Simulation summary

1. wurtzite manganese(II) oxide, spin-paired calculation: DFT (PBEsol) (remark: doubtful) ΔE vs. FM start 39.34 meV per Mn atom
2. manganese gallium nitride (Mn₃GaN) in No. 221, spin-paired calculation: r2SCAN meta-GGA (remark: doubtful: it includes the strain energy of another functional's geometry) ΔE vs. FM start 278.4 meV per Mn atom
3. dimanganese phosphide (Mn₂P) in No. 189, spin-paired calculation: revTPSS ΔE vs. FM start 203.3 meV per Mn atom
4. strontium manganite (SrMnO₃) in No. 194, spin-paired calculation: PBE+U (remark: doubtful: it includes the strain energy of another functional's geometry) ΔE vs. FM start 2645 meV per Mn atom